First-principles data

- Zn substituting for Ti at the (113) twin boundary in C54 TiSi2, most stable site, one solute atom per 0.72 nm², with a the shortest axis and c the longest: r²SCAN nearest Si neighbor distance of the Zn solute 2.50 angstrom, nearest Ti neighbor distance of the Zn solute 3.12 angstrom, Bader partial charge of the Zn impurity atom 0.14 e, Voronoi polyhedral volume of the Zn solute atom 15.8 Å³